Calculated properties

LiSbSe$_2$ [Cmme, #67] was studied in r2SCAN+rVV10 (remark: doubtful: it includes the strain energy of another functional's geometry), where its energy relative to the I41/amd order equals 15.63 meV/atom.